r2SCAN+rVV10 predicts that the (302) surface plane of thallium titanium oxide (Tl2TiO3) (space group No. 62) has a surface energy of 0.45 J/m².

r²SCAN gives the (311) surface plane of quaternary Heusler TiFeCoAl (spin-paired calculation) (remark: may be polar) a surface energy of 3.40 J/m².

r²SCAN gives the (10-14) surface of Mg2CdS3 (space group P-3m1) a surface energy of 0.45 J/m².

r²SCAN predicts that the (112) surface of Y2ThNi2 (space group Immm) (no spin) has a surface energy of 1.21 J/m².

r2SCAN+rVV10 predicts that the (001) surface plane of RbGaC9Te2 (space group No. 12) has a surface energy of 0.13 J/m².

r²SCAN predicts that the (001) surface plane of zirconium palladium phosphide (Zr3Pd4P3) (space group No. 62) has a surface energy of 1.76 J/m².

r²SCAN predicts that the (110) surface of BaNi2P4 (space group I4/mmm) (no spin) has a surface energy of 0.66 J/m².

r2SCAN+rVV10 predicts that the (211) surface plane of Al2GeTe (space group No. 122) has a surface energy of 0.85 J/m².

r²SCAN predicts that the (120) surface plane of lead oxide (Pb3O4) (space group No. 55) has a surface energy of 0.36 J/m².

r²SCAN predicts that the (11-2) surface plane of Ag12PbMg5Ge6Se24 (space group No. 5) has a surface energy of 0.30 J/m².

r2SCAN+rVV10 predicts that the (210) surface of SrCaN (space group F-43m) has a surface energy of 0.74 J/m².

r²SCAN predicts that the (21-30) surface plane of intermetallic CaNi2Zn3 (space group No. 191) (spin-paired calculation) has a surface energy of 1.31 J/m².

r²SCAN gives the (010) surface plane of Lu12Zr11PO41N (space group No. 8) (remark: perhaps lowered by a distortion) a surface energy of 1.31 J/m².

r²SCAN predicts that the (001) surface plane of K4Mg2OSe3 (space group No. 8) has a surface energy of 0.21 J/m².

r²SCAN predicts that the (0001) surface of InAl3O6 (space group R3) has a surface energy of 1.55 J/m².

r²SCAN gives the (100) surface of Sr2CaAlO4F (space group P4/mbm) a surface energy of 1.20 J/m².

r²SCAN predicts that the (110) surface plane of magnesium niobium oxide (MgNb2O6) (space group No. 60) has a surface energy of 1.12 J/m².

GGA-PBEsol predicts that the (0001) surface plane of intermetallic Rh5Pd2 (space group No. 166) has a surface energy of 1.59 J/m².

r2SCAN+rVV10 predicts that the (01-11) surface plane of tin germanide (SnGe8) (space group No. 147) has a surface energy of 1.22 J/m².

r²SCAN gives the (100) surface plane of Al2GeO5 (space group No. 9) (remark: may be polar) a surface energy of 1.77 J/m².

r²SCAN predicts that the (211) surface plane of copper chromium sulfide (Cu3CrS4) (space group No. 215) has a surface energy of 0.54 J/m².

RPBE gives the (021) surface plane of intermetallic CoPd (space group No. 63) a surface energy of 1.51 J/m².

r2SCAN+rVV10 predicts that the (0001) surface plane of scandium mercury nitride (Sc3Hg4N2) (space group No. 164) has a surface energy of 0.72 J/m².

GGA-PBEsol gives the (311) surface plane of Cr2Al3SiC (space group No. 227) (remark: perhaps lowered by a distortion) a surface energy of 0.85 J/m².